| compound | space group | theory | result |
|---|---|---|---|
| BiBO3 | R-3c | HSE06 | calculated E$_{gap}$ 3.71 eV |
| Fr$_2$PtSe$_2$ | Immm, no. 71 | r²SCAN with spin–orbit coupling | valence-band spin splitting Δ$_v$ 0.00 meV; spin-splitting coefficient α$_{VB}$ 0.00 eV Å; magnitude of the conduction-band spin splitting 0.00 meV; k-linear conduction-band spin-splitting coefficient 0.00 eV Å |